We ran r2SCAN on ScHf₃Ti₅ (space group P6̄2m, hexagonal) and found that its heat of formation is 0.01 eV/atom. When Rb₄Ag₃Cl₁₀ (space group I4/mmm, tetragonal) is calculated with r2SCAN+rVV10, the heat of formation is -1.47 eV/atom. We ran r2SCAN on RbW2O5 (space group Pnma) and found that its heat of formation is -2.04 eV/atom. We ran r2SCAN on CsCu₂VSe₄ (space group Pma2, orthorhombic) and found that its heat of formation is -0.84 eV/atom. We ran r2SCANh on BaSiP₂ (space group C2/c, monoclinic) and found that its heat of formation is -0.85 eV/atom. We ran r2SCAN on AlRuF₆ (space group P2₁/c, monoclinic) and found that its heat of formation is -2.84 eV/atom. We ran r2SCAN on BaSiBO₄F (space group Cc, monoclinic) and found that its heat of formation is -3.18 eV/atom. We ran r2SCAN on MgPd₂Ga (space group P4/mmm, tetragonal) and found that its heat of formation is -0.68 eV/atom. We ran r2SCAN on NbPtAl (space group P6₃/mmc, hexagonal) and found that its heat of formation is -0.76 eV/atom. We ran r2SCAN on Li₂SiN₂ (space group I4̄2d, tetragonal) and found that its heat of formation is -1.07 eV/atom. When Li₂HgSiO₄ (space group Pmn2₁, orthorhombic) is calculated with r2SCAN, the heat of formation is -2.14 eV/atom. When ZnZr(PO₄)₂ (space group I4̄m2, tetragonal) is calculated with r2SCAN, the heat of formation is -2.67 eV/atom.